trigonal Rb2CuNiCl6 in P-3m1, No. 164 was studied in MACE-MPA-0 (machine-learned potential), where its volume per atom equals 26.3 Å³/atom.